Simulation summary

Calculations on the ordered Mg₀.₂₅Hg₀.₂₅Zn₀.₅O(112̄0) surface (space group P3m1, no. 156) (t_film = 8.4 Å) with DFT-PBE yield a valence band maximum below the vacuum level of 5.66 eV.
Calculations on the (110) surface of InN (space group F-43m) (10.6 Å film) with hybrid DFT (HSE06) yield a valence band maximum below the vacuum level of 5.83 eV.
Calculations on Ge substituting for Al in In2AlAs3 (space group P3m1) (1 in 4) with PW91 yield a computed gap between the highest occupied and lowest unoccupied levels of 0.000 eV.
With DFT (r2SCAN), we obtain for Sn₃WO₈ (space group Immm, no. 71) a density of 7.669 g cm⁻³, an average nearest-neighbour interatomic distance of 2.021 Å, a length of lattice vector a of 6.509 Å, a length of lattice vector b of 6.657 Å, a unit cell dimension c of 6.675 Å and an average distance from Sn to its 6 nearest neighbors of 2.086 Å.
With PET-OMAD-S (machine-learned potential), we obtain for TiHfNbC₃ (space group P3m1, no. 156) a G_H of 168.5 GPa, a modulus of elasticity (Hill average) of 413.9 GPa, a stiffness matrix element C11 of 468.4 GPa, a stiffness matrix element C12 of 135.9 GPa, a stiffness matrix element C13 of 157.9 GPa and a stiffness matrix element C33 of 443.7 GPa.
With WC, we obtain for a neutral O vacancy (V_{O}) (next to 1 Cd and 2 Sn) in CdSnO₃ (space group C2/m, no. 12) (supercell size: 30 atoms, reference: pure elements) (remark: doubtful: it includes the strain energy of another functional's geometry) an E_f of 3.45 eV.
Calculations on IrCoSi₂ (space group P2₁, no. 4) with DFT-PBEsol yield a length of lattice vector a of 4.562 Å, a length of lattice vector b of 4.594 Å, a unit cell dimension c of 4.579 Å, a density of 10.63 g cm⁻³, an average nearest-neighbour interatomic distance of 2.356 Å and a β (conventional cell) of 90.05 deg.
With MACE-MPA-0 (machine-learned potential), we obtain for the RuNiSi₄(112̄0) surface (space group R3̄m, no. 166) (t_film = 3.9 Å) an E_surf of 1.28 J/m².
With DFT-PBEsol, we obtain for a neutral O vacancy (site 2 of 4) in Y2TaNbO8 (space group C2) (24-atom cell, from the pure elements) (remark: doubtful: it includes the strain energy of another functional's geometry) an E_f of 6.14 eV.
Calculations on Nb (space group Im-3m) with PW91 yield a density of states N(E) averaged over approximately E_F ± 0.4 eV of 1.379 states/eV per atom.
With r²SCAN+D3(BJ), we obtain for a neutral Au vacancy (12-fold site) in Au5Cd8 (space group I-43m) (26-atom cell) (remark: doubtful) a density of states N(E) averaged over approximately E_F ± 0.4 eV of 0.277 states/eV per atom.
Calculations on a Mg-for-Si substitution (Mg_{Si}) (site 3 of 6) in ordered Si₀.₅Ge₀.₅ (space group P1, no. 1) (1-in-12 replacement) with DFT-PBEsol (remark: doubtful: it includes the strain energy of another functional's geometry) yield a substitutional energy of 1.76 eV.
With MACE-MPA-0 (machine-learned potential), we obtain for neutral interstitial H (Hᵢ) in AgO (space group P4₂/mmc, no. 131) (32-atom supercell, O-rich conditions) an E_f of -0.54 eV.
With DFT-PBEsol, we obtain for a Zn-for-Ga substitution (Zn_{Ga}) in Ga₃Al₃As₃SbP₂ (space group P31m, no. 157) (1-in-9 replacement) (remark: doubtful: the k-points may have missed a band edge, or a crossing of bands) a computed largest E_g near the Fermi energy of 1.089 eV.
Calculations on K3RbSeS4 (space group R3m) with MACE-MPA-0 (machine-learned potential) yield a G_H of 6.57 GPa, a modulus of elasticity (Hill average) of 17.14 GPa, a frequency of the highest optical mode at Γ in the computed cell of 293.0 1/cm, an enthalpy of mixing ΔH_mix from the P4̄3m end members Rb₄SeS₄ and K₄SeS₄ of 2.424 meV atom⁻¹, an isotropic Poisson ratio (VRH) of 0.304 and a polycrystalline longitudinal elastic wave velocity v_l of 3.191 km s⁻¹.
Calculations on ordered ZnSe₀.₅Te₀.₅ (space group P4̄m2, no. 115) with Stillinger-Weber (force field) yield a mean atomic volume of 25.6 Å³/atom.